Simulation summary

crystal, space group, case, functional, remark, substitution energy E_sub [eV]
InAs, -, "Ca(In) defect, substitution level 1/16", r2SCAN, doubtful, -0.21
zinc-blende SiGe, F-43m, "Cu substituting for Si, 1 in 27", r2SCAN, doubtful, 1.53
HfZr2TiSe8, P3m1, "P(Se) defect (site 7 of 8), substitution level 1/32", vdW-DF3-opt2, -, 1.72
Fe6BGe2, P-62m, "Sb(Ge) defect, substitution level 1/6", MACE-MPA-0 (machine-learned potential), -, 1.13
NbRu2Cu, P4/mmm, "Au(Ru) defect, substitution level 1/16", r2SCAN, -, -0.15
TiWRu3Co3, P-4m2, "Hf(Ti) defect, substitution level 1/4", HSE06, -, 0.16
Y6NiIn2, P-62m, "Ta(Y) defect (14-fold site), substitution level 1/18", rev-vdW-DF2, doubtful: it includes the strain energy of another functional's geometry, 1.18
La6Ir2PtNi, R3, "Au(Pt) defect, substitution level 1/4", SevenNet-l3i5 (machine-learned potential), -, 0.90